Simulation summary

When a Zn atom (bonded to 4 O; to 5 O without the defect; 2.18 Å from the defect) at an O vacancy (charge 0; the missing O was bonded to 1 In, 1 Ga and 2 Zn; nearest metals In at 1.9 Å, Zn at 2.0 Å, Zn at 2.2 Å, Ga at 2.3 Å and Zn at 3.6 Å) in amorphous InGaZnO4 with a low mass density of 5.53 g cm⁻³ is calculated with r2SCAN meta-GGA (remark: not checked against measurements; a learned potential made the glass; with the core hole its sign may differ), the initial-state Zn 1s binding-energy shift (relative to its element's mean in the defect-free film) is -0.12 eV and the initial-state Zn 1s binding-energy shift (relative to the same atom without the defect) is 0.11 eV.